Computed values

Crystal	Space group	System	Functional	Remark	Result
Ag3 Ca3 Zn8	#71	(123) facet	r2SCAN+rVV10	-	surface energy per unit area 1.08 J m⁻²
Rb1 S2 Y1	#166	(10-11) facet	r2SCAN meta-GGA	-	surface energy per unit area 0.56 J m⁻²
Na3SnF7	Imma	-	r2SCAN+rVV10	-	modulus of rigidity (G) 12 GPa; elastic modulus 30 GPa
La1 O6 Sb1 Ti1	#149	-	r2SCAN meta-GGA	with a line 83% as strong at 293 cm⁻¹	frequency of the most intense infrared-active mode 405 cm⁻¹
Ir1 La1	#63	-	r2SCAN meta-GGA	-	enthalpy of formation -0.74 eV/atom
TiFeCoGe	F-43m	-	r2SCAN meta-GGA	-	density ρ 7.98 g cm⁻³; energy above the lowest-energy combination of other phases 82 meV per atom; cohesive energy 4.87 eV/atom; electronic density of states at the Fermi level N(E<sub>F</sub>) 0.27 per eV per atom
NaYO2	C2/c	-	r2SCAN meta-GGA	-	enthalpy of formation -3.05 eV/atom
B2 ruthenium aluminide	-	(110) facet	the study of adsorption in the RPA (on RPBE's orbitals and structures)	-	E<sub>top</sub> − E<sub>other</sub> for CO (RPA, most favorable other site) -0.46 eV